First-principles data

Calculations on TiV3In2B2 [P3m1] with SevenNet-0 (machine-learned potential) yield a Hill shear modulus of 45.26 GPa, a Young's modulus (Voigt–Reuss–Hill average) of 120.2 GPa, an elastic stiffness coefficient c$_{11}$ of 169.8 GPa, an elastic stiffness coefficient c$_{12}$ of 83.19 GPa, an elastic stiffness coefficient c$_{13}$ of 88.63 GPa and an elastic stiffness coefficient c$_{33}$ of 191.1 GPa.
Calculations on rhombohedral Bi$_{6}$O$_{12}$Ru [R$\bar{3}$, rhombohedral] with DFT (r2SCAN) yield a mean density of states in a window of roughly ±0.4 eV centred on E$_{F}$ of 0.188 states/eV per atom, a DOS spin polarization near E$_{F}$ of 83.19 % and a largest on-site spin moment of 1.451 μB.
Calculations on Ca2TaTiO6 [R3] with MACE-MPA-0 (machine-learned potential) yield an incompressibility of 158 GPa.
Calculations on tetragonal InLa$_{2}$Ni$_{4}$Si$_{3}$ [P$\bar{4}$m2, tetragonal] with PBEsol+DMFT yield a largest persistent d-electron local moment in the paramagnet of 0.083 μB, a highest instantaneous on-site magnetic moment of the d electrons of 1.002 μB and a quasiparticle mass enhancement 1/Z of 1.183.
With optB88-vdW, we obtain for C10H6Cl2N2S2 [P-1] (at 3 GPa) a directionally averaged hole effective mass (harmonic mean) of 4.240 m₀.
With DFT (LDA), we obtain for MoAu5 [P2/m] a mean density of states in a window of roughly ±0.4 eV centred on E$_{F}$ of 0.955 states/eV per atom and a largest on-site spin moment of 0.584 μB.
With PET-OMat-S (machine-learned potential), we obtain for monoclinic S$_{4}$SiSr$_{2}$ [P2$_{1}$/m, monoclinic] an E$_{f}$ of -1.6 eV atom⁻¹.
Calculations on InGaAlAs3 [P3m1] with GW (G₀W₀@PBE) yield a calculated smallest valence-to-conduction band gap at the same k-point of 0.829 eV.
With DFT (r2SCAN), we obtain for tetragonal Co$_{3}$RhTi$_{4}$ [P4/mmm, tetragonal] (constrained to the Sc$_{4}$RhCo$_{3}$ lattice) a calculated E$_{g}$ of 0.0 eV.
Calculations on Mg2Ru3O8 [C2/m] with DFT (r2SCAN) (remark: doubtful: two programs disagree under PBEsol) yield a c lattice constant of 5.075 Å.
Calculations on trigonal Pt$_{4}$S$_{3}$Se$_{7}$Sn [P3m1, trigonal] with HSE06+D3(BJ) yield a calculated E$_{g}$ of 0.5 eV.
With OFR2, we obtain for tetragonal AsCu$_{2}$PZr$_{8}$ [P4/m, tetragonal] (P = 5 GPa) a mean density of states in a window of roughly ±0.4 eV centred on E$_{F}$ of 0.856 states/eV per atom.
With r2SCAN+D3(BJ), we obtain for trigonal S$_{2}$Se$_{2}$Te$_{2}$Ti$_{3}$ [P3m1, trigonal] an E$_{f}$ of -1.0 eV atom⁻¹.
With SevenNet-l3i5 (machine-learned potential), we obtain for VCr2GaB4 [Pmmm] (remark: without LO-TO splitting) a maximum zone-center phonon frequency (no LO-TO splitting) of 899 1/cm.
With DFT-PBEsol, we obtain for rhombohedral Pb$_{4}$S$_{4}$SeZn [R3m, rhombohedral] an E$_{f}$ of -0.5 eV atom⁻¹.
Calculations on cubic Cs$_{2}$F$_{6}$LiRh [Fm$\bar{3}$m, cubic] with r2SCANh yield a calculated smallest valence-to-conduction band gap at the same k-point of 3.692 eV and a median optical excitation energy of 14.48 eV.